Calculated properties

a-InGaO (In:Ga = 3:1), In atom (bonded to 6 O; 3.60 Å from the defect) at an O vacancy (charge 0; the missing O was bonded to 3 In and 1 Ga; nearest metals In at 1.7 Å, In at 2.0 Å, Ga at 2.4 Å, In at 2.7 Å and In at 3.6 Å)
functional: r2SCAN
remark: not checked against measurements; a learned potential made the glass; with the core hole its sign may differ
In 1s binding energy shift in the initial-state approximation, relative to the In mean in the pristine film: 0.09 eV
initial-state In 1s core-level shift (CLS) from the same atom's binding energy in the pristine structure: 0.05 eV